Simulation summary

Within DFT (r2SCAN), a Re-for-Sn substitution in stannite-type Cu$_2$ZnSnSe$_4$ (1 out of 5) (remark: doubtful: the moment doesn't fit the electron count, so bands are partly filled on this k-mesh) is found to have a net magnetic moment of the simulation cell (spin only) of 1.101 Bohr magnetons and a maximum spin magnetic moment on a single atom of 0.617 Bohr magnetons.
A Se-for-In substitution in InSb in P3m1 (1 out of 18) was studied in DFT-PBEsol (remark: doubtful: the moment doesn't fit the electron count, so bands are partly filled on this k-mesh), where its net magnetic moment of the simulation cell (spin only) equals 0.746 Bohr magnetons and its maximum spin magnetic moment on a single atom equals 0.125 Bohr magnetons.
A Bi-for-Mg substitution (site 2 of 2) in ordered Mg$_{0.75}$Hg$_{0.25}$S in Pmn2$_1$ (1 out of 12) was studied in r2SCAN+D3(BJ)-ATM, where its net magnetic moment of the simulation cell (spin only) equals 1 Bohr magnetons and its maximum spin magnetic moment on a single atom equals 0.321 Bohr magnetons.
Al substituting for Cr in MgCoCrS4 in Imma (1 in 4) was studied in r2SCAN+rVV10, where its net magnetic moment of the simulation cell (spin only) equals 9 Bohr magnetons and its maximum spin magnetic moment on a single atom equals 2.843 Bohr magnetons.
Within DFT-PBEsol, H substituting for O (3-fold site) in a sheet of PdSeO3 (1 in 18) (remark: doubtful) is found to have a net magnetic moment of the simulation cell (spin only) of 0.333 Bohr magnetons and a maximum spin magnetic moment on a single atom of 0.081 Bohr magnetons.
P substituting for O (3-fold site) in orthorhombic CuGeO3 in Pmma (1 in 24) was studied in r2SCAN+D3(BJ)-ATM (remark: not the ground state; doubtful: the moment doesn't fit the electron count, so bands are partly filled on this k-mesh), where its net magnetic moment of the simulation cell (spin only) equals 6.746 Bohr magnetons and its maximum spin magnetic moment on a single atom equals 0.718 Bohr magnetons.
A Cr-for-Fe substitution in FeZrBr$_6$ in C2/m (1 out of 4) was studied in r2SCAN+rVV10, where its net magnetic moment of the simulation cell (spin only) equals 0.004 Bohr magnetons and its maximum spin magnetic moment on a single atom equals 3.580 Bohr magnetons.
Within DFT (LDA), Mo substituting for Tc in LiCa2TcH6 in Fm-3m (1 in 4) is found to have a net magnetic moment of the simulation cell (spin only) of 1 Bohr magnetons and a maximum spin magnetic moment on a single atom of 0.655 Bohr magnetons.
A neutral vacancy on the Al sublattice in Sr$_3$AlO$_4$H in I4/mcm (36-atom simulation cell) was studied in PBEsol+SOC, where its net magnetic moment of the simulation cell (spin only) equals 2.998 Bohr magnetons, its maximum spin magnetic moment on a single atom equals 0.553 Bohr magnetons and its maximum on-site orbital magnetic moment (absolute value) equals 0.004 Bohr magnetons.
Within PBEsol+SOC, a neutral vacancy on the Zn sublattice (site 2 of 2) in MgZn$_3$Si$_2$O$_8$ in C2 (28-atom simulation cell) is found to have a net magnetic moment of the simulation cell (spin only) of 1.999 Bohr magnetons, a maximum spin magnetic moment on a single atom of 0.249 Bohr magnetons and a maximum on-site orbital magnetic moment (absolute value) of 0.009 Bohr magnetons.
Within DFT (r2SCAN), P substituting for O (3-fold site) in BaNiSe2O8 in R-3 (1 in 32) is found to have a net magnetic moment of the simulation cell (spin only) of 7 Bohr magnetons and a maximum spin magnetic moment on a single atom of 1.704 Bohr magnetons.
Within DFT (r2SCAN), a neutral vacancy on the Al sublattice (site 3 of 5) in ordered In$_{0.125}$Al$_{0.875}$N in Cm (32-atom simulation cell) is found to have a net magnetic moment of the simulation cell (spin only) of 3 Bohr magnetons and a maximum spin magnetic moment on a single atom of 0.616 Bohr magnetons.
A W-for-Cd substitution in rock-salt CdS (1 out of 16) was studied in TASK (remark: doubtful: the moment doesn't fit the electron count, so bands are partly filled on this k-mesh), where its net magnetic moment of the simulation cell (spin only) equals 3.778 Bohr magnetons and its maximum spin magnetic moment on a single atom equals 2.201 Bohr magnetons.
Within DFT (r2SCAN), Se substituting for Br in hexagonal LaBr3 in P63/m (1 in 18) is found to have a net magnetic moment of the simulation cell (spin only) of 1 Bohr magnetons and a maximum spin magnetic moment on a single atom of 0.623 Bohr magnetons.
Au substituting for Zn (site 2 of 2) in Zn3Ta2O8 in C2/c (1 in 6) was studied in DFT-PBEsol, where its net magnetic moment of the simulation cell (spin only) equals 1 Bohr magnetons and its maximum spin magnetic moment on a single atom equals 0.392 Bohr magnetons.
A Sn-for-Ni substitution (site 1 of 2) in BaNi$_4$O$_8$ in R$\bar{3}$m (1 out of 8) was studied in OFR2, where its net magnetic moment of the simulation cell (spin only) equals 3.999 Bohr magnetons and its maximum spin magnetic moment on a single atom equals 0.742 Bohr magnetons.